Computed values

When ordered Cd₀.₂₅Zn₀.₇₅Se₀.₅Te₀.₅ (112̄0) (space group #160) (6.3-Å-thick slab) is calculated with r2SCAN+D4, the ionization potential is 5.67 eV. We ran r²SCAN on GaNa₃I₄ (100) (space group #139) (16.0-Å-thick slab) and found that its ionization potential is 5.06 eV. When the (110) surface of CdZnTe2 (space group Pmc21) (7.7 Å film) is calculated with HSE12s, the ionization potential is 5.84 eV. We ran HSE06 on CrKCs₂Br₆ (110) (space group #225) (7.9-Å-thick slab) and found that its ionization potential is 6.53 eV. We ran r2SCAN+D3(BJ) on a 2D sheet of GaBNP (space group #12) (1 ML) and found that its ionization potential is 5.53 eV. When cubic HfCs₂Br₆ (111) (18.7-Å-thick slab) is calculated with r2SCAN+rVV10+SOC, the ionization potential is 6.41 eV. We ran LDA on a 2D sheet of InTe (space group #166) (2 layers thick) and found that its ionization potential is 5.01 eV. We ran r2SCAN+rVV10 on a 2D sheet of PtSe₂ (space group #166) (1 ML) and found that its ionization potential is 5.95 eV. We ran TASK on ZnLiNaSe₂ (110) (space group #12) (7.6-Å-thick slab) and found that its ionization potential is 5.49 eV. When the (001) surface of MgS2 (space group Pa-3) (12.1 Å film) is calculated with GGA-PBEsol, the ionization potential is 5.56 eV. We ran HSE06 on Hg₃BeTe₄ (100) (space group #121) (15.7-Å-thick slab) (remark: doubtful: the cells may differ in a second way, such as a distortion that only some of them made, so their differences needn't come from the stated change) and found that its ionization potential is 5.38 eV. We ran r²SCAN on ordered Cd₀.₂Hg₀.₈Se₀.₈Te₀.₂ (100) (space group #119) (4.4-Å-thick slab) and found that its ionization potential is 5.39 eV.